Relaxed structures from a DFT study of Ni on Ga's site at the As core of the perfect 60° dislocation in GaAs (F-43m)

They can include metastable forms and reference structures, such as a clean host or a free molecule. Learned potentials proposed many of the starting structures, and made any amorphous part.

The defect in the dipole's cell (As288Ga287Ni, charge +2, net moment 1 μB), relaxed in r2SCAN:
576
Lattice="18.9511 -19.7375 -0.8986 22.6495 19.7375 0.508 0 0 16.0337" pbc="T T T"
As 24.816 -0.431 -0.219
Ga 18.259 -2.877 -0.054
As 15.993 -3.751 0.001
As 23.004 -3.704 0.008
Ga 25.314 -2.867 0.017
Ga 23.176 -6.167 0.139
As 20.648 -16.857 0.211
Ga 23.021 -16.02 0.212
As 23.187 -13.554 0.24
As 25.605 -10.268 0.238
Ga 20.925 -9.448 0.219
As 20.87 -6.987 0.155
As 27.957 -6.916 0.213
Ga 16.246 -6.191 0.193
As 30.337 -3.434 0.194
Ga 16.124 -16.047 0.266
As 16.28 -13.595 0.321
Ga 25.547 -12.757 0.267
Ga 18.577 -12.741 0.263
As 18.623 -10.284 0.259
Ga 27.95 -9.432 0.283
As 13.996 -7.059 0.348
Ga 30.301 -5.988 0.279
Ga 11.634 -3.078 0.283
Ga 14.059 -9.489 0.359
As 11.172 -0.701 0.4
As 11.779 -10.294 0.506
Ga 32.882 -2.74 0.498
Ga 9.465 -6.376 0.623
As 7.158 -7.057 0.727
As 40.448 -0.437 0.663
As 33.506 -0.32 0.738
Ga 35.917 0.44 0.694
As 9.461 -3.989 0.759
As 36.462 2.862 0.838
Ga 5.191 -2.851 0.876
Ga 1.223 0.443 1.045
Ga 32.138 3.964 1.009
Ga 34.442 7.035 0.958
As 5.743 -0.435 1.076
Ga 8.159 0.363 1.093
As 29.902 3.105 1.146
As 32.129 6.353 1.06
As 8.828 2.767 1.161
Ga 27.561 7.069 1.244
Ga 29.812 10.271 1.166
Ga 11.353 3.482 1.311
As 11.315 6.021 1.276
Ga 13.655 6.939 1.346
As 13.66 9.454 1.287
As 27.521 9.49 1.26
Ga 25.342 13.59 1.341
Ga 25.442 3.74 1.419
As 18.409 6.16 1.42
As 25.311 6.185 1.358
Ga 20.717 6.987 1.412
As 20.676 9.447 1.382
Ga 16.008 10.278 1.358
Ga 22.982 10.282 1.354
As 23.039 12.74 1.382
As 16.07 12.764 1.36
Ga 18.433 13.559 1.401
As 25.525 16.044 1.417
As 16.253 2.848 1.488
As 23.205 2.86 1.514
Ga 18.559 3.698 1.508
As 18.635 16.022 1.461
Ga 21.012 16.864 1.467
As 14.438 -0.521 1.606
Ga 16.673 0.404 1.688
Ga 23.603 0.421 1.738
As 21.337 -0.435 1.754
As 28.27 -0.358 1.781
As 19.469 -3.711 1.979
Ga 14.915 -2.927 2.035
Ga 21.758 -2.877 1.965
Ga 19.684 -6.165 2.141
As 26.598 -3.654 2.065
Ga 28.947 -2.77 2.125
Ga 30.269 0.899 2.072
Ga 19.533 -16.02 2.22
Ga 22.033 -12.727 2.24
As 22.089 -10.262 2.225
Ga 24.418 -9.445 2.228
As 17.405 -7.006 2.201
As 24.384 -6.97 2.16
Ga 26.713 -6.133 2.19
As 17.202 -16.888 2.258
As 19.707 -13.562 2.259
Ga 15.18 -12.744 2.331
As 15.199 -10.309 2.344
As 29.118 -10.313 2.308
Ga 17.476 -9.458 2.26
As 31.478 -6.883 2.315
As 12.744 -3.885 2.29
Ga 12.867 -6.296 2.38
Ga 10.634 -9.534 2.536
Ga 33.859 -6.12 2.46
As 34.022 -3.637 2.509
As 10.608 -7.133 2.595
Ga 36.461 -2.864 2.571
As 36.977 -0.434 2.685
Ga 39.358 0.417 2.671
Ga 6.075 -6.213 2.756
Ga 8.46 -3.083 2.812
Ga 32.574 0.725 2.786
As 6.166 -3.778 2.858
Ga 35.463 3.782 2.861
As 35.538 6.205 2.94
As 2.293 -0.413 3.049
As 33.172 3.08 2.981
As 9.074 -0.721 3.14
Ga 4.671 0.441 3.076
As 5.204 2.87 3.115
Ga 30.994 7.105 3.088
As 30.962 9.507 3.146
Ga 7.643 3.628 3.158
Ga 28.759 3.897 3.168
As 7.757 6.117 3.178
As 28.716 6.304 3.23
Ga 10.134 6.899 3.258
Ga 12.488 10.326 3.27
Ga 26.395 10.301 3.28
As 26.429 12.739 3.33
As 12.666 2.72 3.351
As 26.594 2.911 3.428
Ga 14.991 3.652 3.45
As 14.88 6.132 3.372
As 21.883 6.161 3.421
Ga 17.212 6.974 3.411
Ga 24.163 7.005 3.367
As 17.184 9.449 3.371
As 24.115 9.455 3.352
Ga 19.516 10.267 3.386
As 19.581 12.731 3.402
Ga 21.911 13.564 3.396
Ga 24.451 16.891 3.441
Ga 13.149 0.265 3.504
As 19.762 2.863 3.536
Ga 22.04 3.706 3.504
As 22.116 16.022 3.461
As 17.882 -0.439 3.734
Ga 20.149 0.418 3.728
Ga 27.036 0.495 3.73
As 24.812 -0.432 3.783
As 22.992 -3.704 4.002
Ga 18.329 -2.876 3.982
Ga 25.305 -2.868 4.017
Ga 23.171 -6.165 4.143
As 16.091 -3.75 4.054
As 20.641 -16.856 4.216
Ga 23.012 -16.012 4.214
As 23.183 -13.548 4.245
As 25.603 -10.265 4.243
Ga 20.919 -9.447 4.223
As 20.862 -6.985 4.155
As 27.956 -6.916 4.22
Ga 16.264 -6.197 4.211
As 30.336 -3.434 4.202
Ga 16.122 -16.041 4.273
As 16.274 -13.586 4.327
Ga 25.543 -12.752 4.267
Ga 18.574 -12.739 4.268
As 18.617 -10.281 4.262
Ga 27.95 -9.433 4.289
As 14.027 -7.106 4.347
Ga 30.3 -5.989 4.287
Ga 11.647 -3.067 4.326
Ga 14.075 -9.523 4.367
As 11.167 -0.696 4.443
As 11.784 -10.302 4.513
Ga 32.882 -2.739 4.506
Ga 9.471 -6.388 4.63
As 7.162 -7.061 4.732
As 40.429 -0.438 4.667
As 33.508 -0.319 4.747
Ga 35.92 0.442 4.703
As 9.478 -4.001 4.756
As 36.461 2.866 4.847
Ga 5.178 -2.859 4.891
Ga 1.189 0.447 5.045
Ga 32.137 3.96 5.017
Ga 34.442 7.029 4.966
As 5.722 -0.442 5.098
Ga 8.147 0.34 5.121
As 32.129 6.348 5.068
As 8.818 2.749 5.177
As 29.901 3.102 5.154
Ga 29.813 10.267 5.172
Ga 11.342 3.457 5.304
As 11.315 6.005 5.286
Ga 27.562 7.068 5.252
As 13.659 9.449 5.296
As 27.522 9.489 5.268
Ga 25.446 3.741 5.427
As 18.406 6.155 5.429
As 25.313 6.185 5.367
Ga 13.652 6.932 5.351
Ga 20.715 6.984 5.421
As 20.672 9.444 5.391
Ga 16.006 10.275 5.366
Ga 22.977 10.279 5.364
As 23.033 12.736 5.393
As 16.069 12.761 5.369
Ga 18.432 13.557 5.409
Ga 25.336 13.584 5.351
As 25.515 16.037 5.434
As 16.249 2.839 5.494
As 23.209 2.862 5.522
Ga 18.558 3.693 5.517
As 18.633 16.02 5.469
Ga 21.009 16.861 5.475
As 14.416 -0.534 5.647
Ga 16.667 0.393 5.699
Ga 23.619 0.424 5.747
As 21.361 -0.436 5.764
As 28.267 -0.359 5.787
As 19.515 -3.713 6.009
Ga 21.792 -2.878 5.986
As 26.592 -3.654 6.069
Ga 14.953 -2.933 6.055
Ga 28.942 -2.771 6.131
Ga 30.268 0.895 6.077
Ga 19.532 -16.019 6.229
Ga 22.031 -12.725 6.248
As 22.086 -10.26 6.232
Ga 24.415 -9.444 6.233
As 17.42 -7.014 6.215
As 24.38 -6.969 6.165
Ga 19.697 -6.169 6.155
Ga 26.71 -6.132 6.196
As 17.201 -16.885 6.265
As 19.705 -13.56 6.266
Ga 15.181 -12.744 6.348
As 29.116 -10.314 6.314
Ga 17.481 -9.464 6.273
As 31.477 -6.885 6.323
As 12.804 -3.958 6.253
As 15.202 -10.31 6.368
Ga 12.889 -6.361 6.366
Ga 10.637 -9.547 6.544
Ga 33.858 -6.122 6.468
As 34.021 -3.638 6.517
As 10.614 -7.147 6.602
Ga 36.46 -2.864 6.58
As 36.978 -0.434 6.696
Ga 39.36 0.419 6.685
Ga 6.078 -6.225 6.762
Ga 8.476 -3.129 6.814
Ga 32.573 0.726 6.795
As 6.172 -3.789 6.869
Ga 35.461 3.784 6.872
As 2.248 -0.411 7.047
As 33.17 3.082 6.991
As 35.538 6.207 6.952
Ga 4.598 0.458 7.053
As 5.187 2.876 7.115
Ga 30.995 7.099 7.096
As 9.021 -0.751 7.218
Ga 7.625 3.645 7.153
Ga 28.761 3.895 7.177
As 7.749 6.127 7.179
As 28.716 6.302 7.237
As 30.963 9.501 7.152
Ga 10.128 6.898 7.258
Ga 12.487 10.324 7.277
Ga 26.396 10.298 7.288
As 26.43 12.736 7.338
As 12.657 2.728 7.382
As 26.595 2.91 7.437
As 14.878 6.129 7.381
As 21.884 6.162 7.429
Ga 17.212 6.972 7.419
Ga 24.164 7.005 7.375
As 17.182 9.446 7.38
As 24.115 9.454 7.36
Ga 19.514 10.265 7.396
As 19.577 12.729 7.412
Ga 21.907 13.562 7.406
As 19.767 2.863 7.544
Ga 15.004 3.652 7.462
Ga 22.044 3.708 7.511
As 22.108 16.02 7.472
Ga 24.442 16.888 7.451
Ga 13.296 0.34 7.622
As 17.909 -0.44 7.732
Ga 20.171 0.42 7.73
Ga 27.041 0.496 7.741
As 24.818 -0.432 7.796
As 23.007 -3.704 8.024
Ga 18.355 -2.873 7.998
Ga 25.316 -2.868 8.032
As 16.121 -3.76 8.059
As 20.641 -16.854 8.228
Ga 23.011 -16.012 8.225
Ga 20.923 -9.449 8.235
As 20.87 -6.988 8.17
As 27.954 -6.915 8.226
Ga 16.276 -6.207 8.224
Ga 23.177 -6.167 8.155
As 30.334 -3.433 8.209
Ga 16.124 -16.044 8.283
As 16.278 -13.591 8.338
As 23.182 -13.548 8.254
Ga 18.577 -12.742 8.279
Ga 25.541 -12.75 8.276
As 18.621 -10.285 8.274
As 25.601 -10.263 8.251
Ga 27.948 -9.431 8.295
Ga 30.299 -5.988 8.294
Ga 11.745 -3.326 8.319
As 11.283 -0.93 8.308
Ga 14.074 -9.509 8.391
As 14.027 -7.084 8.378
As 11.785 -10.292 8.531
Ga 32.881 -2.739 8.514
Ga 9.476 -6.422 8.646
As 7.161 -7.075 8.739
As 40.434 -0.437 8.684
Ga 35.919 0.441 8.712
As 9.492 -4.035 8.768
As 33.507 -0.32 8.756
Ga 5.19 -2.864 8.897
As 36.462 2.864 8.855
Ga 32.138 3.965 9.028
Ga 34.443 7.036 8.98
As 5.633 -0.422 9.06
Ga 1.2 0.448 9.07
Ga 7.989 0.385 9.092
As 32.131 6.354 9.08
As 8.78 2.757 9.169
As 29.902 3.107 9.166
Ga 29.814 10.255 9.179
Ga 11.317 3.47 9.326
As 11.304 6.01 9.293
Ga 27.562 7.065 9.259
As 13.656 9.446 9.304
As 27.521 9.484 9.276
Ga 25.446 3.74 9.436
As 18.411 6.162 9.438
As 25.313 6.184 9.375
Ga 13.65 6.927 9.361
Ga 20.72 6.988 9.43
As 20.675 9.447 9.4
Ga 16.004 10.272 9.375
Ga 22.981 10.281 9.373
As 23.035 12.738 9.401
As 16.067 12.759 9.377
Ga 18.43 13.556 9.419
Ga 25.339 13.586 9.358
As 25.521 16.041 9.442
As 16.264 2.848 9.506
As 23.209 2.861 9.531
Ga 18.571 3.703 9.526
As 18.63 16.02 9.478
Ga 21.004 16.863 9.486
As 14.507 -0.505 9.674
Ga 16.747 0.416 9.705
As 21.359 -0.436 9.778
As 28.27 -0.357 9.798
Ga 23.619 0.423 9.759
As 19.514 -3.715 10.031
Ga 14.982 -2.932 10.037
Ga 21.793 -2.877 10.002
As 26.599 -3.653 10.083
Ga 28.947 -2.769 10.142
Ga 30.269 0.901 10.09
Ga 19.533 -16.019 10.241
As 22.089 -10.262 10.243
Ga 24.417 -9.444 10.245
As 17.423 -7.017 10.231
As 24.384 -6.97 10.177
Ga 19.7 -6.171 10.167
Ga 26.713 -6.132 10.206
As 17.202 -16.886 10.276
As 19.707 -13.561 10.278
Ga 22.032 -12.726 10.26
As 29.115 -10.308 10.322
Ga 17.485 -9.466 10.285
As 31.477 -6.883 10.33
Ga 15.184 -12.747 10.357
As 15.206 -10.314 10.379
Ga 12.904 -6.336 10.424
As 12.827 -3.921 10.384
Ga 33.857 -6.121 10.476
As 34.02 -3.637 10.525
Ga 10.642 -9.527 10.565
As 10.628 -7.121 10.632
Ga 36.459 -2.863 10.589
As 36.977 -0.433 10.705
Ga 39.358 0.418 10.697
Ga 6.072 -6.24 10.766
Ga 8.476 -3.134 10.817
Ga 32.574 0.725 10.804
As 6.174 -3.813 10.879
As 11.194 -1.088 10.873
Ga 35.464 3.781 10.879
As 33.173 3.08 10.999
As 35.541 6.203 10.96
As 8.829 -0.707 11.08
As 2.28 -0.41 11.07
Ga 4.65 0.457 11.106
As 5.193 2.881 11.13
Ga 30.998 7.11 11.109
Ga 7.626 3.649 11.167
Ga 28.761 3.902 11.188
As 7.749 6.131 11.19
As 28.72 6.311 11.248
As 30.97 9.515 11.164
Ga 10.126 6.907 11.271
Ga 12.487 10.326 11.285
Ga 26.397 10.294 11.298
As 26.425 12.73 11.347
As 12.631 2.733 11.394
As 26.597 2.914 11.447
As 14.872 6.12 11.389
As 21.885 6.162 11.439
Ga 17.209 6.966 11.429
Ga 24.165 7.005 11.385
As 17.18 9.443 11.388
As 24.116 9.453 11.37
Ga 19.513 10.263 11.405
As 19.578 12.729 11.42
Ga 21.908 13.563 11.414
Ga 15 3.638 11.474
Ga 22.046 3.708 11.521
As 22.109 16.022 11.479
Ga 24.443 16.892 11.459
Ga 13.176 0.32 11.551
As 19.769 2.863 11.554
Ga 20.17 0.42 11.749
As 17.905 -0.439 11.758
As 24.818 -0.43 11.806
Ga 27.041 0.498 11.75
As 23.007 -3.704 12.038
Ga 18.339 -2.875 12.015
Ga 25.316 -2.867 12.044
As 16.095 -3.755 12.077
As 20.644 -16.855 12.238
Ga 23.015 -16.012 12.241
Ga 20.925 -9.45 12.245
As 20.872 -6.988 12.182
As 27.956 -6.914 12.237
Ga 16.27 -6.204 12.233
Ga 23.178 -6.167 12.166
As 30.337 -3.433 12.219
Ni 11.689 -3.007 12.167
Ga 16.124 -16.043 12.294
As 16.278 -13.59 12.349
As 23.184 -13.548 12.265
Ga 25.543 -12.751 12.29
Ga 18.577 -12.742 12.29
As 18.623 -10.285 12.286
As 25.603 -10.264 12.261
Ga 27.949 -9.43 12.306
Ga 30.301 -5.987 12.304
Ga 14.079 -9.522 12.403
As 14.031 -7.103 12.409
As 11.788 -10.303 12.537
Ga 32.882 -2.739 12.523
As 7.212 -6.998 12.749
Ga 9.53 -6.272 12.659
As 40.438 -0.437 12.691
Ga 35.919 0.441 12.721
As 9.641 -3.839 12.807
As 33.508 -0.319 12.765
Ga 5.194 -2.852 12.896
As 36.463 2.864 12.864
Ga 32.138 3.961 13.035
Ga 34.444 7.028 12.986
As 5.775 -0.428 13.084
Ga 1.205 0.446 13.079
As 32.131 6.35 13.088
Ga 8.204 0.402 13.167
As 8.826 2.798 13.183
As 29.902 3.104 13.173
Ga 29.846 10.312 13.191
As 11.313 6.034 13.302
Ga 27.575 7.089 13.269
As 13.66 9.454 13.311
As 27.548 9.518 13.284
Ga 11.349 3.507 13.364
Ga 25.451 3.75 13.445
As 18.406 6.154 13.446
As 25.324 6.198 13.384
Ga 13.658 6.939 13.372
Ga 20.715 6.984 13.437
As 20.674 9.445 13.408
Ga 16.008 10.277 13.383
Ga 22.98 10.281 13.381
As 23.037 12.74 13.408
As 16.069 12.763 13.385
Ga 18.432 13.558 13.427
Ga 25.341 13.59 13.367
As 25.524 16.047 13.443
As 16.248 2.844 13.516
As 23.214 2.867 13.54
Ga 18.561 3.691 13.532
As 18.632 16.021 13.486
Ga 21.007 16.863 13.494
As 14.368 -0.522 13.611
Ga 16.637 0.397 13.684
As 21.361 -0.433 13.789
As 28.268 -0.358 13.808
Ga 23.621 0.428 13.769
As 19.505 -3.714 14.04
Ga 14.795 -2.948 13.974
Ga 21.786 -2.875 14.011
As 12.553 -3.88 14.15
As 26.599 -3.654 14.092
Ga 30.268 0.898 14.098
As 17.42 -7.013 14.24
As 24.386 -6.972 14.187
Ga 19.697 -6.17 14.176
Ga 26.714 -6.133 14.216
Ga 28.947 -2.77 14.151
As 17.204 -16.888 14.284
Ga 19.535 -16.02 14.25
As 19.709 -13.562 14.287
Ga 22.034 -12.728 14.27
As 22.091 -10.263 14.253
As 29.117 -10.305 14.332
Ga 17.483 -9.463 14.294
Ga 24.419 -9.447 14.256
As 31.479 -6.882 14.339
Ga 15.183 -12.748 14.368
As 15.207 -10.315 14.394
Ga 12.842 -6.288 14.39
Ga 33.859 -6.12 14.485
As 34.022 -3.637 14.534
Ga 10.629 -9.543 14.557
As 10.598 -7.14 14.624
Ga 36.461 -2.863 14.598
As 36.98 -0.434 14.714
Ga 39.362 0.417 14.705
Ga 6.085 -6.209 14.777
Ga 8.475 -3.074 14.836
Ga 32.573 0.725 14.812
As 6.179 -3.775 14.871
Ga 35.463 3.781 14.888
As 33.172 3.08 15.008
As 35.54 6.203 14.969
As 9.086 -0.717 15.144
As 2.305 -0.412 15.066
Ga 4.687 0.443 15.095
As 5.207 2.874 15.137
Ga 30.993 7.104 15.113
Ga 7.64 3.646 15.191
Ga 28.76 3.898 15.194
As 7.755 6.13 15.201
As 30.959 9.507 15.173
As 28.715 6.306 15.256
Ga 10.131 6.911 15.287
Ga 12.489 10.328 15.295
Ga 26.402 10.305 15.303
As 12.669 2.735 15.387
As 14.882 6.137 15.399
As 21.884 6.16 15.446
Ga 17.214 6.977 15.437
Ga 24.165 7.007 15.391
As 17.185 9.451 15.396
As 24.12 9.457 15.376
Ga 19.516 10.268 15.412
As 19.581 12.733 15.428
As 26.437 12.744 15.352
Ga 21.911 13.566 15.422
Ga 13.151 0.281 15.544
As 26.595 2.912 15.455
Ga 14.996 3.659 15.481
Ga 22.039 3.705 15.528
As 22.115 16.024 15.485
Ga 24.45 16.893 15.464
As 19.76 2.86 15.561
As 17.855 -0.436 15.739
Ga 20.133 0.412 15.74
Ga 27.039 0.497 15.76
